DFT results

orthorhombic tetraindium triselenide (Pnnm), neutral In monovacancy, In-rich | r2SCAN+rVV10 | defect formation energy: 0.66 eV
triclinic Ir₆Pt₂B₈IBr₂ (P-1), (001) surface | r2SCAN | work function: 5.59 eV
rhombohedral calcium zirconate (R-3), (0001) surface | the study of adsorption in HSE06+D4 (starting from r2SCAN's structures) | adsorption energy of F by HSE06+D4: 1.58 eV
cubic sodium tungstate (Fd-3m) | r2SCAN | mean surface energy of the equilibrium shape: 0.59 J/m² | share of the equilibrium shape on its main form of face: 63 % | flatness of the equilibrium shape: 1 | elongation of the equilibrium shape: 1 | sphericity of the equilibrium shape: 0.91 | formation energy of a 5 nm particle: -2.275 eV per atom
hexagonal Ge₂MoN₄ (P-6m2) | r2SCAN | volume: 11.5 Å³/atom
BiCmV6O18 (P1) | r2SCAN | bulk modulus: 34 GPa
tetragonal OsIr₂ (I4/mmm) | r2SCAN+rVV10 | energy of formation: 0.00 eV/atom
orthorhombic CuNi₂Se₆ (Pnnm) | r2SCAN | shear modulus: 40 GPa | Young's modulus: 102 GPa
Cu3SeBr2 (Imm2) | r2SCAN | volume: 22.0 Å³/atom
rhombohedral LaMg₃Sb₃ (R-3) | HSE06 | calculated least direct gap: 1.76 eV | calculated band gap with spin-orbit coupling: 0.97 eV
monoclinic Mo₆Os₇Pt₂N₃ (Cm) | r2SCAN | shear modulus: 193 GPa | Young's modulus: 490 GPa
SrAl3 (P63/mmc) | r2SCAN | volume: 22.0 Å³/atom
orthorhombic Pb₃HfO₈ (Cmmm) | HSE06 | net moment: 0.00 μB/atom
trigonal MoAlSi (P3₂12), (2-1-12) surface | r2SCAN | work function: 4.58 eV
monoclinic mercury tungstate (P2₁/c) | r2SCAN+rVV10 | density: 9.09 g/cm³ | cohesive energy: 5.16 eV/atom; vs expt.: HgWO4 (monoclinic, C2/c): density 9.212 g/cm³
monoclinic BiCu₂SbS₄ (Cm), (100) surface | r2SCAN+D4 | surface energy: 0.31 J/m2
L10 PtHg, (101) surface, slab: large | r2SCAN | adsorption energy of H by r2SCAN: -0.45 eV | adsorption energy of S by r2SCAN: -1.18 eV | adsorption energy of H less that of S by r2SCAN: 0.73 eV
beta-K2SO4-type barium orthosilicate | r2SCAN | mean surface energy of the equilibrium shape: 0.79 J/m² | share of the equilibrium shape on its main form of face: 24 % | flatness of the equilibrium shape: 1.16 | elongation of the equilibrium shape: 1.02 | sphericity of the equilibrium shape: 0.94 | formation energy of a 5 nm particle: -3.163 eV per atom
orthorhombic HgBe₂Te₃ (Pmn2₁), (010) surface | r2SCAN+rVV10 | ionization energy: 4.91 eV
TlF (Pm-3m) | r2SCAN | energy of formation: -1.77 eV/atom; vs expt.: TlF (Pbcm): formation enthalpy -324.7 kJ/mol, or -1.683 eV/atom (298 K)
hexagonal barium platinate (P6₃cm) | HSE06 | calculated band gap: 3.70 eV
monoclinic Sc₇In₃S₁₂ (C2/m) | r2SCAN+rVV10 | mean surface energy of the equilibrium shape: 0.39 J/m² | share of the equilibrium shape on its main form of face: 61 % | flatness of the equilibrium shape: 3.16 | elongation of the equilibrium shape: 1.03 | sphericity of the equilibrium shape: 0.72 | formation energy of a 5 nm particle: -1.744 eV per atom
orthorhombic ZrGa₂ (Cmmm), (100) surface, slab: large | r2SCAN | adsorption energy of H by r2SCAN: -0.14 eV
trigonal BiTa₃O₉ (P-3m1) | r2SCAN | bulk modulus: 78 GPa